Simulation summary

We ran DFT (r2SCAN) on Ir6Hf2B in Fm-3m, no. 225 (remark: metallic, and in good metals electrons carry most of the heat) and found that its ratio of bulk to shear moduli (K/G) is 1.86, its longitudinal acoustic velocity is 5.15 km s⁻¹, its shear sound velocity is 2.89 km s⁻¹, its Debye velocity is 3.21 km s⁻¹, its characteristic Debye temperature Θ is 392 K and its minimum lattice thermal conductivity is 1.0 W/(m K).
When PmLiGeO4 in Pbcn, no. 60 is calculated with DFT (r2SCAN), the enthalpy of formation is -2.70 eV/atom.
We ran DFT (r2SCAN) on GaPtMg2O6 in R3, no. 146 and found that its volume is 10.2 Å^3/atom.
We ran r2SCAN+rVV10 on TlBr2 in I41/a and found that its enthalpy of formation is -0.71 eV/atom.
We ran r2SCAN+SOC on germanium monoxide in Imm2, no. 44 and found that its spin splitting of the valence band is 2 meV and its magnitude of the conduction-band spin splitting is 64 meV.
When IrFe4Ta in F-43m, no. 216 is calculated with DFT (r2SCAN), the enthalpy of formation is -0.15 eV/atom.
We ran r2SCAN+rVV10 on ScCuAgSe3 in Cmcm, no. 63 and found that its intraband plasma frequency is 2.59 eV, its rms Fermi velocity ⟨v_F²⟩^(1/2) is 3.15 ×10⁵ m/s, its product of resistivity and mean free path is 24.3 ×10⁻¹⁶ Ω m², its minimum plasma energy ħω_p is 1.31 eV, its highest plasma frequency ωp in any direction is 3.43 eV and its product of bulk resistivity and mean free path (ρ0λ) along the optimal axis is 13.7 ×10⁻¹⁶ Ω m².
When PaAc2KSe6 in R3, no. 146 is calculated with r2SCAN+SOC, the spin splitting of the valence band is 51 meV, the spin-splitting parameter α of the valence band is 0.30 eV Å and the magnitude of the conduction-band spin splitting is 32 meV.